{"formula": "TlLiRb₂Cl₆", "sg": "Fm3̄m", "xc": "r²SCAN+D4", "remark": "without LO-TO splitting", "ω_max(Γ) [cm^-1]": 286}
{"formula": "PbPdYLi", "sg": "F4̄3m", "xc": "r²SCAN", "harmonic mean of the directional hole effective masses [m₀]": 0.199}
{"formula": "Ba4Au4BiSb3", "sg": "P-43m", "xc": "r²SCAN", "enthalpy of formation [eV atom⁻¹]": -0.8}
{"formula": "Lu₂NS", "sg": "R3m", "case": "constrained to the Sc₂NS lattice", "xc": "GGA-PBEsol", "room-temperature resistivity [micro-ohm cm]": 20}